DFT results

r2SCAN run on added hydrogen atom in amorphous MoN, in one cell, at the highest saddle of the easiest endless path, with nearby atoms Mo 1.70, Mo 1.76, Mo 1.78, N 1.92 Å away, without zero-point energy (remark: not checked against measurements; for H in metallic glasses such barriers are mostly above the measured ones; a learned potential made the glass) finished: activation energy of permeation (per atom, from H2 gas) = 1.23 eV, activation energy of diffusion = 1.52 eV
B2GP-PLYP-D3(BJ)//ωB97X-D3(BJ) run on gaseous SnH3(vinyl), name: trihydrido(vinyl)tin (remark: not checked against measurements) finished: vertical ionization energy = 10.16 eV, adiabatic ionization energy (the cation is rearranged) = 7.69 eV
HSE06-D3(BJ)//r2SCAN+rVV10 run on bare (100) surface of MgO, etch step CH2F2(g) → CH2F (on 1 Mg and 1 O) + F (on 1 Mg) (CH2F2 breaking its C-F bond), simulation cell of 1.41 nm² (remark: not checked against measurements) finished: activation barrier (from the adsorbed state) = 2.57 eV, transition-state energy (relative to the separated reactants) = 2.20 eV, reverse barrier = 2.79 eV, overall barrier (largest rise from any state to a later one) = 2.57 eV
optB88-vdW//rev-vdW-DF2 run on O–Si bond cleavage in adsorbed SiO on Ru(0001), leaving O* and Si* (remark: the same calculation in rev-vdW-DF2 missed its lab check) finished: activation barrier from the adsorbed reactant = 0.59 eV, energy of the transition state relative to the gas-phase reactant = -2.09 eV
r2SCAN+rVV10 run on TiN(001)/P4mm-KNbO3(001)/TiN(001) capacitor under short-circuit boundary conditions, 17 cation planes thick, ending in KO, rock-salt TiN strained to fit the film, abrupt single-domain model, polarity named as it started, planes counted from the interface that the polarization points away from (remark: not checked against measurements; the electrode is strained by up to 6.0%; the film lost most of its polarization as it relaxed) finished: out-of-plane polar cation-anion offset in cation plane 1 = 0.38 Å, out-of-plane polar cation-anion offset in cation plane 2 = 0.19 Å, out-of-plane polar cation-anion offset in cation plane 3 = 0.13 Å, out-of-plane polar cation-anion offset in cation plane 4 = 0.17 Å, out-of-plane polar cation-anion offset in cation plane 5 = 0.10 Å, out-of-plane polar cation-anion offset in cation plane 6 = 0.14 Å
HSE06 ΔSCF on r2SCAN geometries run on In2O3 in the amorphous phase, In atom (with a share of the trapped electrons; neighbours O at 2.12, 2.16, 2.21, 2.35 and 2.63 Å; nearest metal In at 3.11 Å; 2.0 Å from the defect) at an O vacancy (charge 0; the missing O was bonded to 4 In; nearest metals In at 2.0 Å, In at 2.0 Å, In at 2.4 Å, In at 2.7 Å and In at 4.0 Å) (remark: not checked against measurements; a learned potential made the glass; it may ionize in a larger cell) finished: core-level In 3d binding-energy shift (relative to its element's mean in the defect-free film) = -0.46 eV
RPBE//r2SCAN+rVV10 run on fluorinated α-Al2O3(0001), with 15.3 bridging F per nm², after adsorbing 1.5 HF per nm², removal of one surface atom as H2O(g), 1.37 nm² cell (remark: not checked against measurements; a rebuilt layer, which a real surface needn't reach; an upper bound) finished: removal energy (at the easiest site found, with any ligands taken from the surface) = 0.50 eV
r2SCAN run on amorphous In-Zn mixed oxide with a molar In-to-Zn ratio of 5:1, In atom (neighbours O at 2.07, 2.11, 2.11, 2.18, 2.40 and 2.44 Å; nearest metal In at 3.12 Å; 4.98 Å from the defect) at an O vacancy holding one H (charge 0; as H on metal; the missing O was bonded to 3 In and 1 Zn; nearest metals Zn at 2.1 Å, In at 2.1 Å, In at 2.2 Å, In at 2.4 Å and In at 3.4 Å) (remark: not checked against measurements; a learned potential made the glass; it may ionize in a larger cell; this method's Ga and In couplings were 30 to 70% too small in two measured radicals; the isotropic part lacks core polarization; this form is never the stable one in HSE06) finished: isotropic ¹¹⁵In hyperfine coupling = 69.0 MHz, principal ¹¹⁵In hyperfine value (smallest in size) = 67.6 MHz, principal ¹¹⁵In hyperfine value (middle in size) = 67.7 MHz, principal ¹¹⁵In hyperfine value (largest in size) = 71.6 MHz
HISS + transition-state theory with r2SCAN prefactors run on interstitial H in amorphous InGaZnO4 of low density (5.53 g/cm³), 168-atom sample no. 1 (remark: a learned potential made the glass; the activation energy is too high, to judge by measurements; the highest saddle's energy is only estimated) finished: log10 of the defect's diffusivity in cm²/s (charge +1, at 100 °C) = -16.8, log10 of the defect's diffusivity in cm²/s (charge +1, at 200 °C) = -13.4, log10 of the defect's diffusivity in cm²/s (charge +1, at 300 °C) = -11.3, log10 of the defect's diffusivity in cm²/s (charge +1, at 400 °C) = -9.8
RPBE run on a single Pd adatom on bare TiN(111), ending in Ti, unreacted with the surface (remark: the same calculation in r2SCAN+rVV10 missed its lab check; the program warned about an electronic state; the slab's magnetism may be an artefact) finished: binding energy against the free atom (positive if bound) = 3.99 eV
DD-r2SCAN run on diamond cubic Si, substitutional Cu (CuSi), total spin moment of 0 μB in the -1 charge state and 1 μB in the -2 charge state (remark: the spin is unsure; such values missed their lab check) finished: relaxation energy (charge -1, from the geometry of charge -2) = 0.10 eV, Huang Rhys factor (charge -1, from the geometry of charge -2) = 4.5, effective phonon energy (charge -1, along the -1/-2 configuration coordinate) = 22 meV, relaxation energy (charge -2, from the geometry of charge -1) = 0.10 eV, Huang Rhys factor (charge -2, from the geometry of charge -1) = 4.6, effective phonon energy (charge -2, along the -1/-2 configuration coordinate) = 22 meV
CCSD(T)//ωB97X-D3(BJ) run on gas-phase negative ion formation via e⁻ + BrO2 → BrO + O⁻ (remark: not checked against measurements) finished: thermochemical threshold energy at 0 K = 0.70 eV